Computed values

Crystal & Symmetry & Case & Functional & μ(V) [μ_B] & μ(O) [μ_B] \\
\hline
Cu & Fm$\bar{3}$m, No. 225 & pair of substitutional vanadium (replacing copper) and interstitial oxygen atoms, 108-site supercell, pair separation 4.09 Å, 1 common host neighbor, O coordinated by 6 Cu & r2SCAN meta-GGA & 2.01 & 0.00 \\